DFT (r2SCAN) predicts that monoclinic KCrMoF$_{7}$ [Cm, #8] has a r2SCAN saturation magnetization μ_0M_s of 0.00 T.

DFT (r2SCAN) predicts that orthorhombic KFeF$_{4}$ [Cmcm, #63] has a r2SCAN saturation magnetization μ_0M_s of 0.00 T.

DFT (r2SCAN) predicts that NiAs-type MnSb has a r2SCAN saturation magnetization μ_0M_s of 1.00 T.

DFT (r2SCAN) gives rhombohedral BaTcBr$_{6}$ [R$\bar{3}$m, #166] a r2SCAN saturation magnetization μ_0M_s of 0.00 T.

DFT (r2SCAN) gives orthorhombic ReMnSi [Pnma, #62] a r2SCAN saturation magnetization μ_0M_s of 0.00 T.

DFT (r2SCAN) predicts that tetragonal K$_{2}$LiCrF$_{6}$ [P4/mmm, #123] has a r2SCAN saturation magnetization μ_0M_s of 0.00 T.

DFT (r2SCAN) predicts that tetragonal RbCrCl$_{4}$ [P4/mmm, #123] has a r2SCAN saturation magnetization μ_0M_s of 0.00 T.

DFT (r2SCAN) predicts that tetragonal RbFeF$_{4}$ [I4$_{1}$/a, #88] has a r2SCAN saturation magnetization μ_0M_s of 0.00 T.

DFT (r2SCAN) gives trigonal CrPaTcO$_{6}$ [P312, #149] a r2SCAN saturation magnetization μ_0M_s of 0.00 T.

DFT (r2SCAN) gives rhombohedral FeCo$_{2}$Ir$_{2}$ [R$\bar{3}$m, #166] a r2SCAN saturation magnetization μ_0M_s of 0.19 T.

DFT (r2SCAN) predicts that cubic Sr$_{2}$MnTeO$_{6}$ [Fm$\bar{3}$m, #225] has a r2SCAN saturation magnetization μ_0M_s of 0.00 T.

DFT (r2SCAN) predicts that rhombohedral LaCo [R$\bar{3}$m, #166] has a r2SCAN saturation magnetization μ_0M_s of 0.44 T.